Calculated properties

Q: What does PBEsol give for Zr3Ge in Pm-3n?
A: The ρ is 7.27 g/cm3 and the density of states at the Fermi level is 1.42 per eV per atom.